Calculated properties

magnesia (Fm-3m, #225), germanium substituting for magnesium, charge state q = 0 by r²SCAN + T-matrix and Boltzmann transport (remark: this method missed its lab check) => lattice heat conductivity for 1 × 10¹⁷ defects per cubic centimetre at room temperature 53.8 W/(m·K), lattice thermal conductivity at room temperature for a defect concentration of 1 × 10¹⁸ cm⁻³ 53.5 W/(m·K), phononic thermal conductivity at room temperature with 1 × 10¹⁹ defects per cubic centimetre 51.6 W/(m·K), lattice thermal conductivity κ_L (300 K, 1e20 defects/cm³) 40.9 W/(m·K), lattice part of the thermal conductivity at room temperature with 1 × 10²¹ defects per cm³ 20.2 W/(m·K)
the gas-phase dissociation TaO2H → TaO2 + H by PBE0-D3(BJ)//ωB97X-D3(BJ) (remark: not checked against measurements) => bond dissociation energy at 0 K 2.90 eV